{"formula": "WGeSi", "sg": "C2/m, no. 12", "case": "Ga(Si) center, 1 in 12", "xc": "PBEsol", "mean density of states in a window of roughly ±0.4 eV centred on EF [states/eV per atom]": 0.207}
{"formula": "B20 nickel monosilicide", "sg": "P2_13, no. 198", "case": "V(Ni) (q = 0) center, 32-atom cell", "xc": "PBEsol", "mean density of states in a window of roughly ±0.4 eV centred on EF [states/eV per atom]": 0.374}
{"formula": "InAl3N3As", "sg": "P3m1, no. 156", "case": "As(Al) (q = 0) center (next to 1 N), under +3% of biaxial strain in the (0001) plane (on the ordered crystal's own axes), 32-atom cell", "xc": "PBEsol", "mean density of states in a window of roughly ±0.4 eV centred on EF [states/eV per atom]": 0.079}
{"formula": "Hf2Ag", "sg": "I4/mmm", "xc": "LAK", "mean density of states in a window of roughly ±0.4 eV centred on EF [states/eV per atom]": 0.389}
{"formula": "ZrTiCSe", "sg": "R3m", "case": "P substituting for Se, 1 in 7", "xc": "PBEsol", "mean density of states in a window of roughly ±0.4 eV centred on EF [states/eV per atom]": 0.363}
{"formula": "Hf4CN3", "sg": "Pm-3m", "case": "neutral Hf vacancy (next to 6 N), 32-atom cell", "xc": "rSCAN", "mean density of states in a window of roughly ±0.4 eV centred on EF [states/eV per atom]": 0.207}
{"formula": "Ta3NbS8", "sg": "C2/m", "case": "P substituting for S (site 3 of 4), 12.5% P", "xc": "r2SCAN+rVV10", "mean density of states in a window of roughly ±0.4 eV centred on EF [states/eV per atom]": 0.408}
{"formula": "intermetallic Ta6SnPb", "sg": "Pm-3, no. 200", "xc": "revPBE", "remark": "doubtful", "mean density of states in a window of roughly ±0.4 eV centred on EF [states/eV per atom]": 0.889}
{"formula": "intermetallic Ti2AgIn", "sg": "P4mm, no. 99", "case": "V(Ag) (q = 0) center, 32-atom cell", "xc": "r2SCAN+SOC", "mean density of states in a window of roughly ±0.4 eV centred on EF [states/eV per atom]": 0.856}
{"formula": "HfZrN2", "sg": "P-3m1", "case": "neutral Zr-on-Hf antisite, 32-atom cell", "xc": "PBEsol", "mean density of states in a window of roughly ±0.4 eV centred on EF [states/eV per atom]": 0.256}
{"formula": "NbMoSSe3", "sg": "P3m1, no. 156", "case": "As(S) center, 1 in 4", "xc": "r²SCAN", "mean density of states in a window of roughly ±0.4 eV centred on EF [states/eV per atom]": 0.340}
{"formula": "HfTa4C5", "sg": "R-3m", "xc": "PBEsol", "mean density of states in a window of roughly ±0.4 eV centred on EF [states/eV per atom]": 0.283, "Voigt–Reuss–Hill shear modulus [GPa]": 223.7, "E_VRH [GPa]": 545.7, "c11 [GPa]": 604.5, "c12 [GPa]": 162.2, "c13 [GPa]": 205.1, "experiment": "HfTa4C5 (Fm-3m): Young's modulus = 459 GPa (ceramic, hot-pressed, 6.6% porosity)"}
{"formula": "HfSTe", "sg": "P3m1, no. 156", "case": "Bi(Te) center, 1 in 9", "xc": "optB88-vdW", "mean density of states in a window of roughly ±0.4 eV centred on EF [states/eV per atom]": 0.277}
{"formula": "intermetallic Au2In3Sn", "sg": "R3m, no. 160", "xc": "PBEsol", "mean density of states in a window of roughly ±0.4 eV centred on EF [states/eV per atom]": 0.361}
{"formula": "Sn5Ge11 (tin germanide)", "sg": "Pmm2, no. 25", "case": "As(Ge) center (site 3 of 7), 9.09% As", "xc": "LDA", "remark": "doubtful", "mean density of states in a window of roughly ±0.4 eV centred on EF [states/eV per atom]": 0.191}
{"formula": "CSi3", "sg": "P3m1, no. 156", "xc": "r²SCAN", "remark": "doubtful", "mean density of states in a window of roughly ±0.4 eV centred on EF [states/eV per atom]": 0.122}
{"formula": "CsO2", "sg": "I4/mmm", "case": "N substituting for O, under -2% of biaxial strain in the (001) plane, 1 in 16", "xc": "PBEsol", "mean density of states in a window of roughly ±0.4 eV centred on EF [states/eV per atom]": 1.265}
{"formula": "TaNbCN", "sg": "P3m1, no. 156", "case": "under -0.5% of biaxial strain in the (0001) plane", "xc": "rev-vdW-DF2", "mean density of states in a window of roughly ±0.4 eV centred on EF [states/eV per atom]": 0.384}
{"formula": "Ga3N2P", "sg": "P6_3mc, no. 186", "xc": "WC", "mean density of states in a window of roughly ±0.4 eV centred on EF [states/eV per atom]": 0.067}
{"formula": "YCI", "case": "V(I) (q = 0) center in a sheet, 24-atom cell", "xc": "PBE", "mean density of states in a window of roughly ±0.4 eV centred on EF [states/eV per atom]": 0.282}
{"formula": "Nb4C3 (niobium carbide)", "sg": "Fmmm, no. 69", "xc": "LDA", "mean density of states in a window of roughly ±0.4 eV centred on EF [states/eV per atom]": 0.430}
{"formula": "pyrite-type silicon diphosphide", "sg": "Pa-3, no. 205", "xc": "PBEsol", "mean density of states in a window of roughly ±0.4 eV centred on EF [states/eV per atom]": 0.142}
{"formula": "InGaNAs", "sg": "P3m1, no. 156", "case": "Ga(i) (q = 0) center, 36-atom cell", "xc": "PBEsol", "mean density of states in a window of roughly ±0.4 eV centred on EF [states/eV per atom]": 0.078}
{"formula": "Hf2Ti2CN3", "sg": "R3m, no. 160", "case": "Zr(Hf) center (next to 6 N), 25% Zr", "xc": "PBEsol", "mean density of states in a window of roughly ±0.4 eV centred on EF [states/eV per atom]": 0.333}
{"formula": "Sn3SiGeC3", "sg": "P3m1", "xc": "SCAN", "mean density of states in a window of roughly ±0.4 eV centred on EF [states/eV per atom]": 0.193}
{"formula": "HfNb2Mo3N6", "sg": "P-62m", "xc": "revPBE", "mean density of states in a window of roughly ±0.4 eV centred on EF [states/eV per atom]": 0.354}
{"formula": "Sn2GeSi2", "sg": "Imm2, no. 44", "case": "As(Si) center (site 3 of 4), 25% As", "xc": "LDA", "mean density of states in a window of roughly ±0.4 eV centred on EF [states/eV per atom]": 0.191}
{"formula": "TiWCP", "sg": "P-6m2, no. 187", "xc": "PBEsol", "mean density of states in a window of roughly ±0.4 eV centred on EF [states/eV per atom]": 0.376}
{"formula": "intermetallic Zr2Ir", "sg": "I4/mcm, no. 140", "xc": "LDA", "mean density of states in a window of roughly ±0.4 eV centred on EF [states/eV per atom]": 1.083}
{"formula": "Ti2Al3Si (titanium aluminum silicide)", "sg": "Pm, no. 6", "xc": "PBE", "mean density of states in a window of roughly ±0.4 eV centred on EF [states/eV per atom]": 0.602}
{"formula": "rocksalt hafnium nitride", "sg": "Fm-3m, no. 225", "xc": "WC", "mean density of states in a window of roughly ±0.4 eV centred on EF [states/eV per atom]": 0.305}
{"formula": "intermetallic MoCrAl", "sg": "I4mm, no. 107", "xc": "RPBE", "remark": "doubtful", "mean density of states in a window of roughly ±0.4 eV centred on EF [states/eV per atom]": 0.778}